Formula; Case; Method; Remark; ¹⁷O quadrupole coupling constant (C_Q) [MHz]; ηQ
InGaZnO₄ in the amorphous phase; "O atom (bonded to 1 In, 1 Ga and 1 Zn; 3.48 Å from the defect) at interstitial H (charge -1; as H on metal; nearest metals In at 1.9 Å, Ga at 2.0 Å, Zn at 2.6 Å, Ga at 3.1 Å and Zn at 3.4 Å)"; DFT-r2SCAN; "such values missed their lab check; a learned potential made the glass; usually not the lowest form at this charge; the sign means little, as η is near 1"; 3.28; 0.97